orthorhombic SrYAgSe3 (Cmcm)
functional: r2SCAN meta-GGA
a-axis lattice constant: 4.182 Å
unit cell dimension b: 13.82 Å
lattice parameter c: 10.71 Å
density ρ: 5.596 g/cm^3
average nearest-neighbor distance ⟨dNN⟩: 2.743 Å

tetragonal LaPdZnGe2 (I-4m2), +1% biaxial strain in the (110) plane
functional: r2SCAN meta-GGA
a-axis lattice constant: 4.268 Å
lattice parameter c: 10.73 Å
density ρ: 7.744 g/cm^3
average nearest-neighbor distance ⟨dNN⟩: 2.691 Å
minimum first-shell distance around La: 3.249 Å
maximum first-shell bond length around lanthanum: 3.429 Å

monoclinic Sb4O2S2TeSe (Cm)
functional: r2SCAN+D3(BJ)
a-axis lattice constant: 11.53 Å
unit cell dimension b: 4.101 Å
lattice parameter c: 10.39 Å
density ρ: 5.495 g/cm^3
average nearest-neighbor distance ⟨dNN⟩: 2.328 Å
lattice parameter β (conventional cell): 103.7 deg

tetragonal WPtCd (P4/nmm), -3% biaxial strain in the (001) plane
functional: r2SCAN meta-GGA
a-axis lattice constant: 2.716 Å
lattice parameter c: 13.27 Å
density ρ: 16.67 g/cm^3
average nearest-neighbor distance ⟨dNN⟩: 2.716 Å
minimum first-shell distance around Cd: 2.716 Å
maximum first-shell bond length around cadmium: 3.294 Å

rhombohedral Ba2AgAs (R-3m)
functional: r2SCAN meta-GGA
a-axis lattice constant: 4.818 Å
lattice parameter c: 23.90 Å
density ρ: 4.744 g/cm^3
average nearest-neighbor distance ⟨dNN⟩: 3.346 Å

AlBAs2 (R3m)
functional: r2SCAN meta-GGA
a-axis lattice constant: 3.695 Å
lattice parameter c: 36.96 Å
density ρ: 4.277 g/cm^3
average nearest-neighbor distance ⟨dNN⟩: 2.197 Å
minimum first-shell distance around Al: 2.351 Å
maximum first-shell bond length around aluminum: 2.464 Å

rhombohedral Sn5S2Se2Te (R3m), +2.4% biaxial strain in the (10-10) plane
functional: r2SCAN meta-GGA
a-axis lattice constant: 4.199 Å
lattice parameter c: 54.95 Å
density ρ: 5.491 g/cm^3
lattice strain Δd/d0 of the (10-10) planes: -1.820 %

AuAsTe4 (C2/m), at 1.5 GPa
functional: r2SCAN meta-GGA
a-axis lattice constant: 12.70 Å
unit cell dimension b: 4.208 Å
lattice parameter c: 7.136 Å
density ρ: 8.201 g/cm^3
average nearest-neighbor distance ⟨dNN⟩: 2.843 Å
minimum first-shell distance around Te: 2.817 Å